DFT results

r²SCAN+U predicts that Li8Mn3GeO9 [P31m] has a magnetic moment of 0.00 μ_B/atom.